Crystal	Space group	Theory	Volume [Å³/atom]
In3GaAl4Sb3As5	Pm	r2SCAN meta-GGA	27.3
Ca3Bi2Sb	P63/mcm	r2SCAN meta-GGA	34.1